We ran GGA-PBE on ZrMoN2 [P-6m2] and found that its electronic DOS in a window of about ±0.2 eV centered on the Fermi energy is 0.535 states/eV per atom.
When SrBiSbO6 [P312] is calculated with WC, the θD from the mean sound velocity is 338.1 K.
When SnSi3 [Fmm2] is calculated with GGA-PBEsol, the cell length a is 4.019 Å, the cell length b is 9.611 Å, the lattice constant c is 10.16 Å, the mass per unit volume is 3.434 g/cc, the average nearest-neighbour interatomic distance is 2.415 Å and the closest contact distance among atoms other than hydrogen is 2.370 Å.
When a two-dimensional crystal of Sn2S3Se [Cm] (4 layers) is calculated with r2SCAN+D3(BJ)-ATM (remark: doubtful), the hole effective mass (harmonic mean over directions) is 0.481 m₀.
We ran GGA-PBE on Li substituting for Mg in CaMgF4 [Cmmm] (1 in 4) and found that its substitutional energy is 5.20 eV.
We ran GGA-PBE on PdNiGe [P4/nmm] and found that its cell length a is 3.637 Å and its lattice constant c is 6.297 Å. Experimentally, it has a = 3.595, c = 6.272 Å (PbFCl type, X-ray diffraction).
When an As(N) center (site 2 of 4) in Hf3Nb5N8 [Pmm2] (1 in 16) is calculated with GGA-PBEsol (remark: doubtful), the substitutional energy is 5.48 eV.
When ZnSiAsSb(11-20) [R3m] (6.1 Å film) is calculated with GGA-PBE, the surface energy γ is 0.54 J m-2.
When Mg2CdZnO4 [Pm] is calculated with LDA, the enthalpy of formation is -2.03 eV per atom.
When Cu2ClBr(010) [Pmc21] (19.8 Å film) is calculated with GGA-PBEsol, the average nearest-neighbour interatomic distance is 2.310 Å, the film thickness t from the outermost nuclear positions is 18.04 Å and the min. internuclear distance is 2.248 Å.
We ran GGA-PBEsol on V2Al5(100) [P4/mbm] (13.4 Å film) and found that its electronic DOS in a window of about ±0.2 eV centered on the Fermi energy is 0.877 states/eV per atom.
We ran GGA-PBEsol on a Co(Ni) center (site 5 of 8) in Ni8GeSi3 [Pm] (1 in 16) and found that its electronic DOS in a window of about ±0.4 eV centered on the Fermi energy is 0.433 states/eV per atom.